DFT results

compound	symmetry	case	theory	remark	result
TiAl3	I4/mmm	antisite titanium on the aluminum sublattice, Al3Ti-type (D0_22) structure, site symmetry -4m2, multiplicity 4	r²SCAN + dilute-defect thermodynamics	not checked against measurements; uses lower magnetic states in which it wasn't relaxed	apparent defect formation energy at 300 °C, stoichiometric composition 1.85 eV; Arrhenius formation energy at 300 °C in Al-rich material (0.2 at.% excess Al) 3.18 eV; Arrhenius formation energy at 300 °C in Ti-rich material (0.2 at.% excess Ti) 0.50 eV
MoAl5	R-3c	aluminum vacancy, Wyckoff multiplicity 18, site symmetry .2	PBEsol + dilute-defect thermodynamics	the same calculation in r2SCAN missed its lab check on diffusion in compounds	apparent defect formation energy at 300 °C, stoichiometric composition 0.90 eV; Arrhenius formation energy at 300 °C in Al-rich material (0.2 at.% excess Al) 1.05 eV; Arrhenius formation energy at 300 °C in Mo-rich material (0.2 at.% excess Mo) 0.53 eV
ZrSi	Cmcm	silicon vacancy	PBEsol + dilute-defect thermodynamics	the same calculation in r2SCAN missed its lab check on diffusion in compounds	apparent defect formation energy at 300 °C, stoichiometric composition 2.44 eV; Arrhenius formation energy at 300 °C in Si-rich material (0.2 at.% excess Si) 3.92 eV; Arrhenius formation energy at 300 °C in Zr-rich material (0.2 at.% excess Zr) 0.00 eV
NiAl3	Pnma	aluminum vacancy, Wyckoff multiplicity 4, site symmetry .m.	PBEsol + dilute-defect thermodynamics	the same calculation in r2SCAN missed its lab check on diffusion in compounds	apparent defect formation energy at 300 °C, stoichiometric composition 1.59 eV; Arrhenius formation energy at 300 °C in Al-rich material (0.2 at.% excess Al) 1.94 eV; Arrhenius formation energy at 300 °C in Ni-rich material (0.2 at.% excess Ni) 1.33 eV
Mo3Al8	C2/m	native aluminum interstitial, non-split, open-site interstitial, lowest E_f of those found, lattice angle β of 101°	PBEsol + dilute-defect thermodynamics	not checked against measurements	apparent defect formation energy at 300 °C, stoichiometric composition 3.81 eV; Arrhenius formation energy at 300 °C in Al-rich material (0.2 at.% excess Al) 3.31 eV; Arrhenius formation energy at 300 °C in Mo-rich material (0.2 at.% excess Mo) 4.27 eV
CaSi	Cmcm	Si on Ca's site	PBEsol + dilute-defect thermodynamics	not checked against measurements	apparent defect formation energy at 300 °C, stoichiometric composition 1.94 eV; Arrhenius formation energy at 300 °C in Ca-rich material (0.2 at.% excess Ca) 5.09 eV; Arrhenius formation energy at 300 °C in Si-rich material (0.2 at.% excess Si) 0.00 eV
CaSi2	R-3m	native silicon interstitial, in an interstitial hole (non-split), lowest formation energy among the sites found	PBEsol + dilute-defect thermodynamics	not checked against measurements	apparent defect formation energy at 300 °C, stoichiometric composition 1.74 eV; Arrhenius formation energy at 300 °C in Ca-rich material (0.2 at.% excess Ca) 2.81 eV; Arrhenius formation energy at 300 °C in Si-rich material (0.2 at.% excess Si) 1.31 eV
Ni5Al3	Cmmm	Ni on Al's site, site of multiplicity 4 and symmetry m2m, with the a axis shorter than b	RPBE + dilute-defect thermodynamics	not checked against measurements	apparent defect formation energy at 300 °C, stoichiometric composition 0.92 eV; Arrhenius formation energy at 300 °C in Al-rich material (0.2 at.% excess Al) 1.34 eV; Arrhenius formation energy at 300 °C in Ni-rich material (0.2 at.% excess Ni) 0.51 eV
Al2Pt	Fm-3m	antisite aluminum on the platinum sublattice	RPBE + dilute-defect thermodynamics	not checked against measurements	apparent defect formation energy at 300 °C, stoichiometric composition 1.13 eV; Arrhenius formation energy at 300 °C in Al-rich material (0.2 at.% excess Al) -0.05 eV; Arrhenius formation energy at 300 °C in Pt-rich material (0.2 at.% excess Pt) 1.99 eV
CaAl4	I4/mmm	calcium vacancy	RPBE + dilute-defect thermodynamics	the same calculation in r2SCAN missed its lab check on diffusion in compounds	apparent defect formation energy at 300 °C, stoichiometric composition 0.46 eV; Arrhenius formation energy at 300 °C in Al-rich material (0.2 at.% excess Al) -0.05 eV; Arrhenius formation energy at 300 °C in Ca-rich material (0.2 at.% excess Ca) 2.64 eV
VAl3	I4/mmm	native vanadium interstitial, V–V dumbbell on V-site, most stable found, D0_22 phase	RPBE + dilute-defect thermodynamics	not checked against measurements	apparent defect formation energy at 300 °C, stoichiometric composition 4.76 eV; Arrhenius formation energy at 300 °C in Al-rich material (0.2 at.% excess Al) 5.93 eV; Arrhenius formation energy at 300 °C in V-rich material (0.2 at.% excess V) 3.88 eV
HfAl3	I4/mmm	antisite hafnium on the aluminum sublattice, Wyckoff multiplicity 2, site symmetry 4/mmm, D0_22 structure	PBEsol + dilute-defect thermodynamics	not checked against measurements	apparent defect formation energy at 300 °C, stoichiometric composition 1.07 eV; Arrhenius formation energy at 300 °C in Al-rich material (0.2 at.% excess Al) 2.99 eV; Arrhenius formation energy at 300 °C in Hf-rich material (0.2 at.% excess Hf) 0.00 eV
LaAl2	Fd-3m	antisite–interstitial pair (La_Al + Al_i), lowest-energy structure identified	RPBE + dilute-defect thermodynamics	not checked against measurements	apparent defect formation energy at 300 °C, stoichiometric composition 3.78 eV; Arrhenius formation energy at 300 °C in Al-rich material (0.2 at.% excess Al) 4.82 eV; Arrhenius formation energy at 300 °C in La-rich material (0.2 at.% excess La) 2.61 eV
RuSi	Pm-3m	Ru vacancy	r²SCAN + dilute-defect thermodynamics	this method missed its lab check on diffusion in compounds	apparent defect formation energy at 300 °C, stoichiometric composition 0.46 eV; Arrhenius formation energy at 300 °C in Ru-rich material (0.2 at.% excess Ru) 0.90 eV; Arrhenius formation energy at 300 °C in Si-rich material (0.2 at.% excess Si) 0.01 eV
Al3Zr4	P6/mmm	native aluminum interstitial, Al interstitial in a split configuration with the Zr atom at a Zr site, Al-Zr axis ≈ ⟨120⟩	PBEsol + dilute-defect thermodynamics	not checked against measurements	apparent defect formation energy at 300 °C, stoichiometric composition 4.08 eV; Arrhenius formation energy at 300 °C in Al-rich material (0.2 at.% excess Al) 3.27 eV; Arrhenius formation energy at 300 °C in Zr-rich material (0.2 at.% excess Zr) 4.89 eV
AlRu	Pm-3m	antisite ruthenium on the aluminum sublattice	PBEsol + dilute-defect thermodynamics	not checked against measurements; uses lower magnetic states in which it wasn't relaxed	apparent defect formation energy at 300 °C, stoichiometric composition 1.15 eV; Arrhenius formation energy at 300 °C in Al-rich material (0.2 at.% excess Al) 2.29 eV; Arrhenius formation energy at 300 °C in Ru-rich material (0.2 at.% excess Ru) 0.00 eV